Simulation summary

* interstitial H near the interface of Al2O3 on As-terminated In0.5Ga0.5As(001), 5.0 Å into the amorphous Al2O3 from interface 1, the upper As-terminated (001) face of In0.5Ga0.5As against Al2O3, bonded to 1 O at charge +1, bonded to 2 Al at charge -1: r2SCAN (remark: one site in one model; one charge is only metastable; its depth differs with its charge; the same calculation in HSE06 missed its lab check) energy of the +1/-1 transition level relative to the valence-band edge of In$_{0.5}$Ga$_{0.5}$As -0.32 eV